At the r2SCAN+D4 level, Rb4AuBr3 (space group #65) shows a CBM effective mass of 0.85 mₑ.
When Ir (Fm-3m) is measured, the resistivity is 4.71 μΩ cm (ccp, 273 K). At the r2SCAN meta-GGA level, fcc Ir (space group Fm-3m) shows a ρ(300 K) of 4.7 micro-ohm cm.